First-principles data

crystal & space group & method & d(log moment)/d(log volume) & bulk modulus B [GPa] \\
\hline
Ti2Mn2RhIrAl2 & P-4m2, no. 115 & r2SCAN & 1.37 & 172 \\
NiIr3 intermetallic & C2/m, no. 12 & r2SCAN & 4.36 & 319 \\
NbCoIr2 intermetallic & Amm2, no. 38 & r2SCAN & 2.16 & 279 \\
Ba6SrCa2 intermetallic & Fmmm, no. 69 & r2SCAN & 0.04 & 10.0 \\
FePt2Zn intermetallic & P4/mmm, no. 123 & r2SCAN & 0.34 & 206 \\
lanthanum copper platinum oxide (La2CuPtO6) & C2/m, no. 12 & r2SCAN & 0.18 & 142 \\
MgCrSn4 intermetallic & I4/mcm, no. 140 & r2SCAN & 0.86 & 51.4 \\
TiFeAs & P-62m & r2SCAN & 1.78 & 154 \\